First-principles data

BrS₂Sb₂ScSe₂ in C2/m, #12, +1% uniaxial strain along [010] by SevenNet-0+D3(BJ) (machine-learned potential) → wavenumber of the lowest-lying optical phonon at the Brillouin zone centre (negative if imaginary) 38.78 1/cm
AuLiPtTi in I4̄m2, #119 by PBEsol → heat of formation -0.6 eV per atom